[detailed balance with unit sticking on rev-vdW-DF2] SiBr3I adsorbed on Si-terminated ZrSi2(021) (axes c < a < b) (remark: this method missed its lab check on binding energies): log10(k_des/s⁻¹) at 200 °C = 9.4, log10(k_des/s⁻¹) at 300 °C = 10.6, log10(k_des/s⁻¹) at 400 °C = 11.4
[scalar-relativistic r2SCAN] single gas-phase pair of neutral As and Ag atoms, lowest electronic state obtained, classical binary collision, repulsive part of the potential only, arsenic on silver at rest, incident energy in the lab frame (remark: not checked against measurements): elastic stopping cross section at 169 eV = 366 eV Å², elastic stopping cross section at 508 eV = 716 eV Å², elastic stopping cross section at 1695 eV = 1310 eV Å², elastic stopping cross section at 5084 eV = 2070 eV Å²
[r²SCAN] amorphous In-Ga-Zn oxide (In:Ga:Zn = 2:2:1), O atom (bonded to 2 In and 1 Ga; 3.16 Å from the defect) at interstitial H (charge -1; as a hydroxyl; nearest metals Ga at 2.5 Å, In at 2.7 Å, Ga at 3.2 Å, In at 3.2 Å and Ga at 3.5 Å) (remark: not checked against measurements; a learned potential made the glass; it may ionize in a larger cell; metals trap two of the electrons, and in HSE06 such forms are almost never as stable as charge +1; includes a lasting rearrangement of the glass; without the cell's charged background, about 0.2 eV higher per unit of positive charge; with the core hole its sign may differ): initial-state contribution to the O 1s binding energy shift from the average over O atoms in the defect-free film = -0.26 eV, O 1s BE shift (initial state only, same atom, defective minus pristine) = -0.09 eV
[r²SCAN] Nb (Im-3m), under uniaxial tension along [110], all other stress components relaxed (remark: the structure may change to another form before the highest stress; past the first instability in r2SCAN): lowest phonon frequency at 15% tensile strain (small-supercell wavevectors, translational modes excluded, negative if imaginary) = 2.00 THz, lowest phonon frequency at 17.5% tensile strain (small-supercell wavevectors, translational modes excluded, negative if imaginary) = 1.84 THz, lowest phonon frequency at 30% tensile strain (small-supercell wavevectors, translational modes excluded, negative if imaginary) = 0.45 THz
[HSE06-D3(BJ)//r2SCAN+rVV10] non-crystalline SiO2 with 4.1 surface OH groups per square nanometer, reaction O-H* + HfCp2Cl2 → O-Hf(C5H5)2Cl* + HCl (HfCp2Cl2 = dichlorobis(cyclopentadienyl)hafnium) at a full inhibitor layer of (dimethylamino)trimethylsilane (bound by SiMe3(NMe2) + H* → SiC3H9* + C2H7N; 2.8 per nm²), less one molecule per cell,, in-plane cell area 1.45 nm² (remark: not checked against measurements; one patch of a glass that a learned potential made; the slab has a lower form): energy of the transition state with respect to the separated reactants = 0.68 eV, ETS − EIS, with the adsorbed state as initial state (IS) = 1.63 eV, ΔE‡ shift of the TS level by the inhibitor (inhibited − uninhibited, best site on each) = 1.14 eV, reaction energy from the separated reactants to the adsorbed products = 0.60 eV, ΔE, separated reactants → separated products = 0.95 eV
[PBE0-D3(BJ)//ωB97X-D3(BJ)] reactant complex of the gas-phase ligand exchange Sc(MeCp)3 + AlH3 → ScH(MeCp)2 + AlH2(MeCp), spin singlet (remark: not checked against measurements): H_rel (298 K, separated reactants as zero) = -81.9 kJ/mol
[r2SCAN+rVV10 with HSE06 band edges] 2H-MoSe2, interstitial Al (remark: a lower state may be missing; a further charge may be stable): most positive stable charge = 2 e, lowest thermodynamically stable charge state = 0.00 e
[PBEsol ΔSCF on HSE06 geometries] nitrided 4H-SiC/SiO2 stack with (0001) and (000-1) interfaces, C atom (bonded to 4 Si at 1.85 to 2.00 Å; 2.0 Å from the defect's centre; 1.3 Å into the 4H-SiC from the interface at the Si face (0001) of 4H-SiC) at a Si dangling bond (backed by three C) (charge -1; 0.5 Å into the 4H-SiC from the interface at the Si face (0001) of 4H-SiC) in a stack (remark: atoms' shifts narrowly missed their lab check; one small model of the interface): C 1s chemical shift relative to the same atom in the absence of the defect = -0.89 eV, ΔEB^initial(C 1s) vs. the same atom without the defect = -0.78 eV, core-hole screening contribution to the C 1s shift with respect to the same atom in the absence of the defect = -0.11 eV
[PBE0-D3(BJ)] gaseous Ir(hfac)(CO)2, hfac: hexafluoroacetylacetonato: central-atom-to-ligand Ir-O distance = 2.032 angstrom, central-atom-to-ligand Ir-C distance = 1.835 angstrom, intrinsic atomic orbital charge on the central Ir = 0.53 e, central-atom Ir charge from Bader charge analysis = 0.84 e
[r²SCAN] ordered Ga0.125Al0.875N (Cm), interstitial Mg, ordered phase of the alloy (remark: the spin is unsure; a lower state may be missing): N_unpaired (q = +2) = 0.0, N_unpaired (q = +1) = 1, N_unpaired (q = 0) = 0.0
[rev-vdW-DF2//r2SCAN+rVV10] β-Si3N4 (0001) surface with NH2 and NH densities of 6.0 and 6.0 nm⁻², respectively, reaction N-H* + Ti(OiPr)4 → N-Ti(OiPr)3* + iPrOH (first ligand exchange), in-plane supercell area 1.50 nm² (remark: not checked against measurements): E_ads before reaction (negative = bound) = -0.82 eV, energy of reaction between isolated reactants and isolated products = 0.12 eV, overall reaction energy at the best site found, separated reactants to separated products = 0.01 eV, ΔE_rxn from the separated reactants to the adsorbed products, prior to desorption = -0.29 eV, energy needed to release the adsorbed product into the gas phase = 0.41 eV
[detailed balance with unit sticking on r2SCAN+rVV10//rev-vdW-DF2] atomic F adsorbed on Al-terminated Al3Ti(110) (remark: the same calculation in rev-vdW-DF2 missed its lab check on binding energies): log10(k_des/s⁻¹) at 200 °C = -40.9, log10(k_des/s⁻¹) at 300 °C = -31.2, log10(k_des/s⁻¹) at 400 °C = -24.4
[B2GP-PLYP-D3(BJ)//ωB97X-D3(BJ)] the gas-phase dissociative electron attachment e⁻ + Mo(NtBu)2(OH)2 → Mo(NtBu)2(OH)⁻ + OH (remark: not checked against measurements): thermodynamic energy threshold E_thr at 0 K = 3.27 eV
[r2SCAN+rVV10] Ge:ZrO2, tetragonal P42/nmc, 3.12% cation-site substitution with 1.56% O-site vacancies that are not charge-compensated, no applied stress, one SQS realization with cell contents Zr31GeO63 (remark: this method missed its lab check): relative energy with respect to the ferroelectric Pca2_1 phase = 6.7 meV per formula unit
[LDA on r2SCAN+rVV10 geometries] wurtzite-structured Al0.67Sc0.33N(0001) thin film with zirconium (0001) top and bottom electrodes shorted together, 8-cation-layer film, minority cations ordered in zigzag chains, hcp-Zr electrodes strained to the film lattice, monodomain (remark: the same calculation in r2SCAN+rVV10 missed its lab check; an interface reacted; a band edge may be pinned at the Fermi level; includes any change in the interface's bonding): ferroelectric modulation of the electron barrier height (polarisation away from minus towards the electrode) = -0.06 eV
[r2SCAN+rVV10] clean (110) surface of tungsten, C atom (in C6H17N3Si; bonded to 2 H and N, and to 3 W of the surface) of reacted SiH(NMe2)3 (split into C6H18N3Si (on W) and H (on W)), coverage = 0.88/nm2 (remark: other products may be lower): d_min(C–H) = 1.11 angstrom, length of the longest carbon–hydrogen bond = 1.12 angstrom, interatomic distance between bonded C and N atoms = 1.47 angstrom, min. C-W bond length (to surface) = 2.31 angstrom, longest C–W bond length to the surface = 2.59 angstrom, vertical position with respect to the top non-H surface atom prior to adsorption = 1.8 angstrom
[LAK on r2SCAN geometries] amorphous phase of In-Ga-Zn-O with 1:3:2 cation stoichiometry, O atom (bonded to 1 In and 2 Ga at 1.84 to 2.17 Å), no defects, quench #7 (remark: such values missed their lab check; a learned potential made the glass): oxygen-17 quadrupolar coupling C_Q = 4.86 MHz
[PBEsol] polar orthorhombic (Pca21) ZrO2 with Y on 6.25% of the cation sites and Nb on 6.25% of the cation sites, (001) film at 0% biaxial strain, one quasi-random Zr28Y2Nb2O64 cell, single domain, axis 1 the long one and 3 along the polarization as counted from fluorite (remark: not checked against measurements): e33 = -1.62 C m⁻², e31 = -1.72 C m⁻², e32 = -1.83 C m⁻², e15 = -0.27 C m⁻², e24 = 0.83 C m⁻²
[non-spin-polarized r2SCAN+rVV10//rev-vdW-DF2 in VASP] the reaction NHNH* → NHN* + H* on Rh(111) (remark: the same calculation in rev-vdW-DF2 missed its lab check; these minima needn't be the lowest): ETS − E_min, with min the local minimum just before the transition state = 0.888 eV, activation energy for the back reaction from the local minimum just after the saddle point = 0.992 eV
[r²SCAN] wurtzite AlN doped with B (8.33% of all cation sites), with the dopants filling adjacent c-planes in sequence, Al44B4N48 cell relaxed to zero stress, spatially uniform P reversal passing through the layered hexagonal configuration (remark: the same calculation in r2SCAN+rVV10 missed its lab check; real films switch at far lower fields): Ec (intrinsic, max. path slope, forward) = 35.5 MV/cm, intrinsic coercive field from max. dE/dP along the path, backward switching = 35.4 MV/cm
[DD-r2SCAN] 4H-SiC, C-site S, at the h site of C, total magnetic moment 1 μ_B for q = +1 and 0 μ_B for q = 0 (remark: such values missed their lab check): relaxation energy in charge state +1, from the equilibrium geometry of charge state 0 = 0.61 eV, SHR in charge state +1, from the geometry of charge state 0 = 11, energy of the effective phonon mode at charge +1, 1D configuration coordinate for the +1/0 transition = 53 meV, relaxation energy in charge state 0, from the equilibrium geometry of charge state +1 = 0.41 eV, SHR in charge state 0, from the geometry of charge state +1 = 6.6, energy of the effective phonon mode at charge 0, 1D configuration coordinate for the +1/0 transition = 54 meV
[rev-vdW-DF2] solid Ga2(C6H14NO)2(Me)4 (C6H14NO has SMILES CNCC(C)(C)C[O-]), molecular crystal, space group P21/c, 2 formula units per primitive cell, hypothetical packing copied from the Al analogue: closest intermolecular Ga···C contact = 4.35 angstrom
[ωB97M-V/SMD//B3LYP-D4] fourth transition state in the aqueous cleavage of the Si-N bond of SiF3-NH2 (a cluster model of silicon nitride) by OH⁻, 3 further explicit waters, etchant at 1 mol/L, associative path; at this point: H transfer: Si-N Wiberg bond order (bond to the leaving group) = 0.42, IAO charge on the central Si atom = 1.98 e, IAO charge q(N) of the leaving atom = -0.78 e
[rev-vdW-DF2] CH3COCHCOCH3 adsorbate layer on the molybdenum (321) surface, 1.67 nm² cell, acac: acetylacetonate (remark: a forced packing, past saturation): work function at a coverage of 4.2 per nm² = 2.52 eV, average Bader charge per adsorbate at a coverage of 4.2 nm⁻² = -1.00 e, work function at a coverage of 4.8 per nm² = 2.99 eV, average Bader charge per adsorbate at a coverage of 4.8 nm⁻² = -0.93 e, work function at a coverage of 5.4 per nm² = 2.87 eV, average Bader charge per adsorbate at a coverage of 5.4 nm⁻² = -0.97 e